ωB97X-D3(BJ) predicts that gaseous Zr(tBu)(OMe)3⁻ (doublet, anion of: (tert-butyl)trimethoxozirconium) (remark: the ion is at best metastable) has a largest O–Zr–O bond angle of 155 deg.